Computed values

Within r2SCAN on HSE06 geometries, a hafnium interstitial defect ($\mathrm{Hf_{i}}$) in diamond cubic silicon [Fd$\bar{3}$m] (charge +2, spin 1, about C3v symmetry, nucleus: Si with 4 Si at 2.33 to 2.36 Å, 4.85 Å from the atom with the most spin, mean of 3 alike) (remark: the ground state is unsure) is found to have a Voronoi atomic spin population ρ of 0.011 electrons.